DFT results

## NiScAs (R3m, No. 160)
DFT (r2SCAN) results
density: 6.28 g/cm³
energy above competing phases: 35 meV/atom
cohesive energy: 4.91 eV/atom
states at Fermi level: 0.03 per eV per atom

## BaCaMgTe3 (Cmcm)
HSEsol results
energy of formation: -1.62 eV/atom

## YbLu2O4 (Cmcm)
DFT (r2SCAN) results
density: 10.52 g/cm³
energy above competing phases: 51 meV/atom
cohesive energy: 6.76 eV/atom

## CsCl-type PdCa (Pm-3m, No. 221)
DFT (r2SCAN) results
volume: 21.5 Å³/atom

## RuTiO<sub>4</sub> (Cmmm, No. 65)
DFT (r2SCAN) results
largest atomic moment: 1.05 μB
magnetisation: 0.00 T
size of the spin polarisation at Fermi level: 0.0 %
lead of parallel spins over the best other order: -84 meV per magnetic atom

## K2PtS (Cmcm)
hybrid DFT (HSE06) results
computed least direct gap: 0.35 eV

## Mn4NBr5 (C2/m)
r2SCAN+U+rVV10 results
net moment: 0.00 μB/atom

## LiGaSn2 (I41/amd)
DFT (r2SCAN) results
volume: 25.2 Å³/atom

## Eu2HfZrO6 (I4/m)
DFT-PBE results
density: 7.99 g/cm³
energy above competing phases: 23 meV/atom
cohesive energy: 6.78 eV/atom

## AlIrSi (P4/nmm, No. 129)
DFT (r2SCAN) results
energy of formation: -0.55 eV/atom

## Na3Fe2S4 (Cm)
DFT (r2SCAN) results
energy of formation: -0.99 eV/atom

## VNbGeC (P-3m1, No. 164)
DFT (r2SCAN) results
density: 7.25 g/cm³
energy above competing phases: 41 meV/atom
cohesive energy: 6.18 eV/atom
states at Fermi level: 0.50 per eV per atom